Simulation summary

| formula | system | theory | remark | reaction energy for infinitely separated reactants and products [eV] |
|---|---|---|---|---|
| dangling bond of N3≡Ga• type near the Si3N4 interface with both polar faces of Al0.25Ga0.75N | 0.6 Å into the Al0.25Ga0.75N from interface 1, the metal face, (0001), of Al0.25Ga0.75N against Si3N4, total charge 0, reaction: Ga• + H2 → Ga-H + H | HISS | one path at one site in one model; an end point may not be fully relaxed; not checked against measurements | 0.95 |
| Ga dangling bond backed by two As atoms and one O atom near the Al2O3 interface with the cation-terminated (001) face of In0.5Ga0.5As | 0.5 Å into the In0.5Ga0.5As from interface 1, the upper cation-terminated (001) face of In0.5Ga0.5As against Al2O3, total charge 0, reaction: Ga• + H2 → Ga-H + H | HISS | one path at one site in one model; not checked against measurements | 1.35 |
| trivalent Si center back-bonded to two Si atoms and one O atom near the Si(001)/HfO2 interface | 0.4 Å into the Si from interface 1, the upper (001) face of Si against HfO2, total charge 0, reaction: Si• + HCl → Si-Cl + H | HSE06 | one path at one site in one model; an end point may not be fully relaxed; not checked against measurements | 0.75 |
| N(Si)2 dangling-bond defect near the interfaces of Si3N4 with the polar faces of GaN | 1.8 Å into the amorphous Si3N4 from interface 2, the N face, (000-1), of GaN against Si3N4, total charge 0, reaction: N• + H2 → N-H + H | RPBE | one path at one site in one model; not checked against measurements | 0.16 |